First-principles data

10H-zinc sulfide (P6₃mc) / r2SCAN meta-GGA / formation energy: -1.00 eV per atom [lab value: ZnS (phase not stated): formation enthalpy -202.9 kJ/mol, or -1.051 eV/atom (298 K)]